Calculated properties

adsorbate-free Mo (110) facet, C atom (bonded to H and 2 C, and to Mo of the surface; C-C 1.44 to 1.47 Å, C-surface Mo 2.17 Å; one of 3 alike) of intact adsorbed NiCp2, at a coverage of 0.89/nm² by r2SCAN ΔSCF on r2SCAN+rVV10 geometries (remark: its lab check passed, but had no case like this; partly dissociated, with a bond stretched by over 18%; at best metastable, as a reacted form is lower) => BE(C 1s) relative to the Fermi edge with single-line experimental calibration 283.92 eV
diamond cubic Si (Fd-3m), C on Si's site next to interstitial Co, in its lowest form at each charge by hybrid DFT (HSE06) (remark: the pair may not be bound) => change in defect formation energy at -1.5% volumetric strain under hydrostatic deformation, charge state +1, Fermi level at the VBM -180 meV, change in defect formation energy at +1.5% volumetric strain under hydrostatic deformation, charge state +1, Fermi level at the VBM 174 meV, formation energy shift for q = +1 at E_F = E_V under -2% in-plane biaxial strain on (001), energetically preferred orientation -233 meV, formation energy shift for q = +1 at E_F = E_V under +2% in-plane biaxial strain on (001), energetically preferred orientation 447 meV, strain-induced shift in formation energy for the lowest-energy defect orientation, uniaxial stress along [110], -1% strain, q = +1, E_F = E_VBM -2 meV, strain-induced shift in formation energy for the lowest-energy defect orientation, uniaxial stress along [110], +1% strain, q = +1, E_F = E_VBM 106 meV
HfO2 (Pca21), W on Hf's site, charge -1, spin 3/2, about C1 symmetry, nucleus: O with 3 Hf at 2.03 to 2.12 Å, 2.79 Å from the atom with the most spin by PBEsol on HSE06 geometries (remark: the electron may be partly the host's own) => ¹⁷O hyperfine coupling (A_xx + A_yy + A_zz)/3 -10.3 MHz, anisotropic ¹⁷O hyperfine coupling constant b (A∥ = a + 2b) -1.05 MHz, oxygen-17 quadrupole coupling constant (QCC) 0.82 MHz, atomic spin population (Voronoi partitioning) 0.045 electrons
an O vacancy near the interface of HfO2/SiO2 on Si(001) (model 2), 0.5 Å into the Si from interface 1, the upper (001) face of Si against SiO2, total charge 0, reaction: Si-Si + H2O → Si-OH + H-Si by HSE06 + transition-state theory with a kT/h prefactor (remark: one path at one site in one model; not checked against measurements) => log10 of the ZPE-corrected forward rate constant in s⁻¹ at 125 °C -4.4, log10 of the ZPE-corrected forward rate constant in s⁻¹ at 400 °C 2.9, log10 k_r (s⁻¹, ZPE-corrected, T = 125 °C) -8.0, log10 k_r (s⁻¹, ZPE-corrected, T = 400 °C) 0.8